Pt3S2Se4 [Cm], -1% uniaxial strain along [001] by DFT-LDA => calculated band gap 0.00 eV
Se [R-3] by HSE06 hybrid DFT => calculated band gap 2.07 eV [expt.: band gap = 1.9 eV (rhombohedral (Se6 rings))]
ilmenite-type ZnTiO3 [R-3] by r2SCAN meta-GGA => calculated band gap 3.49 eV [expt.: band gap = 3.1 eV]
Hf2SSe2Te [P3m1] by PBE+D3(BJ) => calculated band gap 0.00 eV
cubic CaHF [F-43m, #216] by HSE06@PBE => calculated band gap 6.21 eV
cubic ZnAl2O4 [Fd-3m, #227], at the lattice parameters of ZnGa2O4 by HSE06@PBE => calculated band gap 4.79 eV
tetragonal Cd4SnS3Te2 [I4mm, #107] by LAK => calculated band gap 0.00 eV
SnO, sheet, +0.8% biaxial strain in its plane by PBE+D3 => calculated band gap 2.52 eV